Simulation summary

We ran DFT (r2SCAN) on the neutral tungsten vacancy (V(W)) in rhombohedral Pt5W (R32) (24-atom supercell) and found that its average outward displacement of the defect's nearest neighbors is 0.008 angstrom and its maximum displacement of a host atom from its unrelaxed position is 0.043 angstrom. When a neutral As vacancy (next to 4 Al) in Ga3Al5P4As4 (R3m) (48-atom cell) is calculated with DFT (r2SCAN), the average outward displacement of the defect's nearest neighbors is -0.278 angstrom and the maximum displacement of a host atom from its unrelaxed position is 0.347 angstrom.